Calculated properties

the reaction Rh(hfac)(CO)2* → Rh(CO)2* + hfac* on Rh(111) precovered with 11.4 Al per nm², 1.57 nm² cell, hfac: hexafluoroacetylacetonate by harmonic transition-state theory on optB88-vdW//rev-vdW-DF2 (remark: the same calculation in rev-vdW-DF2 missed its lab check on clean surfaces' barriers; the layer has a lower arrangement that the search missed; the surface itself rearranges; the search may have missed a lower arrangement of the layer; may be too fast, as any rise to the separated fragments isn't counted) → log10 of the fraction of gas-phase collisions with the surface that lead to reaction at 300 °C 0.0